Computed values

formula & system & theory & vacuum work function [eV] \\
\hline
YIr4Ga6 & (001) film, about 9 Å thick (on the ordered crystal's own axes), with Ge for the outermost Ga & HSE & 4.95 \\